Simulation summary

- Cl occupying the oxygen site in amorphous 2:1:2 In-Ga-Zn oxide, O site with Zn–O = 2.01 Å and In–O = 2.08, 2.19, 2.24 Å before defect formation, EF = E_CBM, chemical potentials from ½Cl2 and ½O2: HSE06 (relaxed in HSE06) (remark: a learned potential made the glass; not checked against measurements; one site in one model) ΔEf (charge +1) 2.20 eV
- P21/c ZrO2 with 6.25% of the cations replaced by Ce, epitaxially strained to the (111) plane of the polar phase at +1% biaxial strain, in its own lowest-energy orientation, single Zr30Ce2O64 SQS: HSE06 on r2SCAN+rVV10 geometries (remark: not checked against measurements) calculated energy gap (counting any defect levels) 4.27 eV
- carbon incorporated interstitially at the coincidence phase boundary between (111)-oriented NiSi2 and (111)-oriented cubic (3C) SiC with each terminated by Si, one impurity atom per 1.13 nm², near-coincidence match of 9:13 surface cells, in-plane rotation 13.9°, misfit accommodated by straining SiC 2.9% and 2.9%: RPBE (remark: the same calculation in r2SCAN missed its lab check; an idealized interface, with no sites tried inside the SiC; the conductor would break within itself first; includes a transfer of charge that parted faces wouldn't have) Rice-Wang change in work of separation per solute atom, solute on the SiC fracture surface (negative if embrittling) -0.68 eV
- aqueous complex formation ([Hg(H2O)6]^2+ + C2O4^2- = [Hg(C2O4)(H2O)3] + 3 H2O), ligand, in any protonation state: oxalate: LC-ωPBE-D3(BJ)/SMD//B3LYP-D4 with no outer waters (remark: the same calculation in ωB97M-V/SMD missed its lab check; the method's mean absolute error on like measurements is 8.8 log units) binding constant expressed as log10 K at 25 °C 15.6
- sinoite (disilicon dinitride oxide), substitutional Cl impurity at the O site: DFT (r2SCAN) (remark: this charge state isn't settled) chlorine Bader net charge at a total defect charge of -2 -0.79 e
- bare Mo(110) versus amorphous Si3N4 with 4.3 F and 4.3 NH per nm², initial uptake of Mo(CO)6 with no inhibitor, precursor at 10 Pa: transition-state theory on rev-vdW-DF2//r2SCAN+rVV10 (no better than guessing on published processes) (remark: this method missed its lab check on sticking probabilities; first steps on ideal surfaces, not a film's selectivity; one patch of a glass that a learned potential made; the slab has a lower form; this approach missed its lab check on selectivity; uptake on Mo(110) may be too high) log10 of the uptake rate on Mo(110) over that on fluorinated Si3N4 (150 °C) 15.4, log10 of the uptake rate on Mo(110) over that on fluorinated Si3N4 (250 °C) 13.2, log10 of the uptake rate on Mo(110) over that on fluorinated Si3N4 (350 °C) 11.7
- amorphous InGaZnO4 with a low mass density of 4.75 g cm⁻³, Zn atom (bonded to 4 O; 3.17 Å from the defect) at an O vacancy (charge +2; the missing O was bonded to 1 In and 3 Zn; nearest metals In at 2.0 Å, Zn at 2.0 Å, Zn at 2.3 Å, Zn at 3.1 Å and Zn at 3.2 Å): LAK on r2SCAN geometries (remark: such values missed their lab check; a learned potential made the glass) QCC C_Q for Zn-67 35.8 MHz
- WOBr3⁻ formation by electron attachment to gas-phase WOBr4 with loss of a neutral bromine atom: r2SCAN-D4//ωB97X-D3(BJ) (remark: not checked against measurements) thermodynamic threshold energy at 0 K 0.06 eV
- ZrCl4 adsorbed on the clean La2O3(0001) surface of the hexagonal phase, adsorbed without dissociation, 0.83/nm²: RPBE-D3//r2SCAN+rVV10 (remark: not checked against measurements) binding energy to the surface (negative if bound) -2.19 eV
- hexagonal TiRuP (P-62m), structure optimized with r2SCAN: HSE06 + Boltzmann transport with a constant mean free path (remark: the same calculation in r2SCAN missed its lab check; a component's sign depends on the scattering that is assumed; so anisotropic that a polycrystal's value can lie far from the mean) ordinary Hall effect (OHE) coefficient in a weak a-axis magnetic field at 295 K (negative for electrons) 4.06 ×10⁻¹⁰ m³/C, ordinary Hall coefficient R0 in the low-field limit (T = 295 K, H ∥ c, negative for electrons) 8.47 ×10⁻¹⁰ m³/C, direction-averaged initial slope dρ_H/dB of the ordinary Hall resistivity at 295 K (negative if electron-like) 5.53 ×10⁻¹⁰ m³/C
- cubic platinum dialuminide (Fm-3m), substitutional Cl impurity at the Al site: PBEsol + defect scattering theory (remark: not checked against measurements; spin-orbit coupling would change it) residual resistivity per atomic percent in the dilute limit 11.2 μΩ cm per at.%
- cubic diamond (carbon), Fe interstitial, defect charge -1, spin magnetic moment 1 μB: DFT-PBEsol (remark: rough, as its spin state depends on the k-points; sensitive to a small gap between the defect's levels) minimum principal value of the onsite force-constant tensor Φii of the iron atom 38.0 eV/Å², on-site force constant of Fe along the intermediate principal axis 54.6 eV/Å², Fe self-force constant along the stiffest principal axis 74.5 eV/Å²
- cubic silicon (Fd-3m), [111] tensile test at a constant confining pressure of 8 GPa, other stresses relaxed, stress and strain measured from the hydrostatically compressed state: DFT-PBEsol true stress at 22.5% elongation 25.7 GPa
- single Ag atom on suspended pristine single-layer 1H-WSe2, 6% biaxial tension applied, at the site where it adsorbs: r2SCAN+rVV10 (remark: this method missed its lab check) d⊥ from the sheet mid-plane 3.20 Å
- 4H-silicon carbide, vacant Si site paired with a substitutional Ge impurity at the Si site, at the lowest point of the migration energy curve: DFT (r2SCAN) (remark: a rival form or path lies close; the pair may not be bound; the supercell may bias an open shell's anisotropy; not checked against measurements) lowest principal value of the force dipole tensor at defect charge q = 0 (positive when it dilates the crystal) -21.2 eV, middle principal value of the elastic dipole tensor Pij at q = 0 (positive = expands the crystal) -9.7 eV, largest principal value of the elastic dipole tensor in charge state 0 (positive for lattice expansion) 6.1 eV
- cubic niobium (Im-3m), Cu diffusing by the vacancy mechanism, occupying the Nb lattice site, associated with a missing Nb atom: PBEsol on r2SCAN geometries (remark: not checked against measurements) barrier to long-range 3D migration 1.06 eV, highest transition-state energy among the impurity hops, referenced to the ground-state impurity–vacancy complex 1.06 eV, vacancy–solute binding energy, positive for attraction 0.30 eV